| formula | space group | system | functional | result |
|---|---|---|---|---|
| BaPt3 | #166 | (11-20) face, thickness t = 4.5 Å | optPBE-vdW | density of states within about 0.2 eV of the Fermi level 0.682 states/eV per atom |
| CeCu2Si2 | - | (100) film, about 8 Å thick, with Y for the outermost Ce | MS0 | density of states within about 0.2 eV of the Fermi level 0.707 states/eV per atom |
| Ni4Cu | I4/m | - | vdW-DF-cx | density of states within about 0.2 eV of the Fermi level 1.434 states/eV per atom; spin polarisation near the Fermi level -72.25 %; largest spin moment on one atom 0.514 μB |
| Ga3Mg4Pt2 | #12 | - | WC | density of states within about 0.2 eV of the Fermi level 0.258 states/eV per atom |
| B2W | #166 | (11-20) face, thickness t = 9.0 Å | PBEsol | density of states within about 0.2 eV of the Fermi level 0.391 states/eV per atom |
| GaHf2N | #166 | (11-20) face, thickness t = 9.5 Å | BLYP | density of states within about 0.2 eV of the Fermi level 0.410 states/eV per atom |
| In2Rh2Sn | #164 | (10-10) face, thickness t = 7.7 Å | PBEsol | density of states within about 0.2 eV of the Fermi level 0.544 states/eV per atom |
| Au2Ca7Pd2 | #44 | (010) face, thickness t = 15.2 Å | r2SCAN | density of states within about 0.2 eV of the Fermi level 0.546 states/eV per atom |
| AlB2-type TaB2 | P6/mmm | (10-11) surface, 8.3 Å film | PBEsol | density of states within about 0.2 eV of the Fermi level 0.226 states/eV per atom |
| LaNiSiN | P4/nmm | (100) surface, 3.8 Å film | LDA | density of states within about 0.2 eV of the Fermi level 0.350 states/eV per atom |
| As2CaCu2 | #129 | - | r2SCAN-L | density of states within about 0.2 eV of the Fermi level 0.293 states/eV per atom |
| Nb6RhW | #139 | (100) face, thickness t = 11.4 Å | r2SCAN+SOC | density of states within about 0.2 eV of the Fermi level 0.961 states/eV per atom |
| FeNi4Al | C2/m | (100) surface, 7.6 Å film | LDA | density of states within about 0.2 eV of the Fermi level 0.961 states/eV per atom; spin polarisation near the Fermi level -43.50 %; largest spin moment on one atom 2.736 μB |
| CuGe2LaRh | #119 | - | PBEsol | density of states within about 0.2 eV of the Fermi level 0.705 states/eV per atom; shear modulus (Hill average) 40.39 GPa; Young's modulus (Hill average) 108.7 GPa; elastic constant C11 175.6 GPa; elastic constant C12 72.21 GPa; elastic constant C13 101.2 GPa |
| AlB2CoMn | #38 | (010) face, thickness t = 8.7 Å | r2SCAN | density of states within about 0.2 eV of the Fermi level 0.545 states/eV per atom |
| H2PdZr2 | #139 | (100) face, thickness t = 9.5 Å | LDA | density of states within about 0.2 eV of the Fermi level 0.722 states/eV per atom |
| Ru4Ir5 | I4/mmm | (100) surface, 8.1 Å film | PBEsol | density of states within about 0.2 eV of the Fermi level 1.260 states/eV per atom |
| Pd13Rh2 | #2 | (010) face, thickness t = 11.6 Å | PBEsol | density of states within about 0.2 eV of the Fermi level 2.063 states/eV per atom; largest spin moment on one atom 0.000 μB |
| Ir3Si | I4/mcm | (101) surface, 4.4 Å film | PBEsol | density of states within about 0.2 eV of the Fermi level 1.095 states/eV per atom |
| Pt2PdGe4 | R-3m | - | LDA | density of states within about 0.2 eV of the Fermi level 0.344 states/eV per atom |
| InSnZn | #216 | (110) face, thickness t = 18.6 Å | WC | density of states within about 0.2 eV of the Fermi level 0.461 states/eV per atom |
| Ag3Au3Ga | #176 | (10-10) face, thickness t = 13.1 Å | HSE06 | density of states within about 0.2 eV of the Fermi level 0.272 states/eV per atom |
| CoNb8 | #139 | (100) face, thickness t = 4.8 Å | HISS | density of states within about 0.2 eV of the Fermi level 0.511 states/eV per atom; spin polarisation near the Fermi level 9.39 %; largest spin moment on one atom 1.898 μB |
| NiPt5 | #65 | (010) face, thickness t = 17.4 Å | r2SCAN | density of states within about 0.2 eV of the Fermi level 1.294 states/eV per atom; spin polarisation near the Fermi level -26.42 %; largest spin moment on one atom 1.121 μB |